{"compound": "the gas-phase oxidative addition Ru(CO)3 + PH3 → RuH(PH2)(CO)3", "method": "ωB97X-D3(BJ)", "atomic charge of Ru in the first reactant from Hirshfeld population analysis [e]": 0.20, "internuclear distance of the reacting P–H bond in the second reactant [Å]": 1.42, "BO_Mayer(P–H) of the reacting bond in reactant 2": 0.98, "Hirshfeld charge of the phosphorus atom in the second reactant [e]": 0.02}
{"compound": "Ru(dmbd)(CO)₂(g) + H₂S(g) → RuH(dmbd)(SH)(CO)₂(g) (oxidative addition)", "system": "dmbd: 2,3-dimethylbutadiene", "method": "ωB97X-D3(BJ)", "atomic charge of Ru in the first reactant from Hirshfeld population analysis [e]": 0.30, "internuclear distance of the reacting S–H bond in the second reactant [Å]": 1.34, "BO_Mayer(S–H) of the reacting bond in reactant 2": 0.99, "Hirshfeld charge of the sulfur atom in the second reactant [e]": -0.13}